Mn substituting for Sc at the Σ3 (112)[1-10] symmetric tilt grain boundary in L12 Al3Sc, 0.61 solute atoms per nm² / DFT (PBEsol) / magnetic moment of the Mn solute 2.29 μB
Ti [#194], free-standing 1.27 nm thick (10-10) film, 10 atomic layers, Ti termination top and bottom, bulk-truncated d$_{12}$ = 0.85 Å / PBEsol on rescaled r2SCAN geometries (remark: not checked against measurements) / excess energy over the bulk crystal (0 K) 0.369 eV/atom / excess energy per nominal surface area (0 K) 2.22 J/m²
the second intermediate in the aqueous cleavage of the Si-Ge bond of Si(OH)3-GeH3 (a cluster model of SiGe) by OH⁻ with N(CH3)4⁺, 3 further explicit waters, etchant at 1 mol/L, its parts already together, associative path; at this point: with the bond broken and a new group on the center / B3LYP-D4/C-PCM / Si-Ge distance (bond to the leaving group) 4.465 Å
MgO [Fm-3m], B on Mg's site next to a vacancy of Mg, charge 0, spin 1/2, about Cs symmetry, nucleus: O with 5 Mg at 2.02 to 2.07 Å, 3.06 Å from the atom with the most spin, mean of 2 alike / PBEsol on HSE06 geometries (remark: HSE06, which gave the structure, may spread the hole too far) / isotropic ¹⁷O hyperfine coupling a -2.91 MHz / axial ¹⁷O hyperfine coupling b (A∥ = a + 2b) -10.3 MHz / quadrupole coupling eQVzz/h of ¹⁷O 1.02 MHz / net spin on the atom (in its Voronoi cell) 0.068 electrons
Ge(111), each top Ge atom capped by one Cl, after adsorption of 3.2 Cl nm⁻², removal of one surface atom as GeCl2(g), simulation cell with a 1.25 nm² cross-section parallel to the surface / rev-vdW-DF2//r2SCAN+rVV10 (remark: not checked against measurements; a rebuilt layer, which a real surface needn't reach; an upper bound) / removal energy (at the easiest site found, with any ligands taken from the surface) 0.63 eV
cubic Dy2O3, substitutional Pb on the Dy site, Wyckoff 8a site, 6-fold coordinated by O, mean neighbour distance 2.28 Å / G0W0 from r2SCAN + r2SCAN relaxation energies (remark: spin-orbit coupling matters here, and is left out; a charge may not be stable; the host's gap may be too narrow; not converged with the cell's size; not checked against measurements; 4f levels left out) / transition level above valence band (-1/-2) 5.70 eV
a-InGaZnO$_4$ model prepared by cooling at 3 K/ps, nearest metal to an H on metal at an O vacancy holding one H (charge -1; with two electrons trapped on metals) / HSE06 ΔSCF on r2SCAN geometries (remark: not checked against measurements; a learned potential made the glass; without the cell's charged background, about 0.2 eV higher per unit of positive charge; some sites may ionize in a larger cell; most sites are probably less stable than at charge +1) / core-level In 3d binding-energy shift (relative to its element's mean in the defect-free film, mean over 6 sites where that is In) -0.12 eV / core-level In 3d binding-energy shift (relative to its element's mean in the defect-free film, lowest of 6 sites where that is In) -0.60 eV / core-level In 3d binding-energy shift (relative to its element's mean in the defect-free film, highest of 6 sites where that is In) 0.23 eV
Sc(N(CH3)2)2 adsorbed on Sc/Si-terminated ScSi(010) (axes c < a < b) / RPBE//rev-vdW-DF2 (remark: the same calculation in rev-vdW-DF2 missed its lab check) / formation energy (against Sc(s), CH4(g), NH3(g) and H2(g)) 3.16 eV